Calculated properties

single O$_2$ molecule on suspended graphene with a one-ring hexavacancy whose 6 edge carbons are substituted by oxygen, TS geometry for crossing the membrane / r2SCAN+rVV10 / COM distance from the sheet midplane 0.39 Å / in-plane distance from the molecule's centre of mass to the defect centre 0.00 Å / acute angle between the molecule's axis and the sheet's normal 0 degrees / net molecular charge (Bader) -0.01 e / shortest distance from the molecule's O to the sheet's O 2.84 Å / O-O bond length in the molecule 1.221 Å